crystal & system & theory & remark & lattice thermal conductivity κL at 300 K in the mass-only approximation for defect scattering [W/mK] & lattice thermal conductivity at 300 K with defect scattering from force-constant changes only [W/mK] \\
\hline
corundum (aluminum(III) oxide) & iron replacing aluminum, 1×10^20 uncharged defects per cm³, each with 5 unpaired electrons, mean over directions & PBEsol (partly with r2SCAN force constants) + T-matrix and Boltzmann transport & the same calculation in r2SCAN missed its lab check; leaves out scattering by the defect's spin or reorientation & 33.7 & 35.0 \\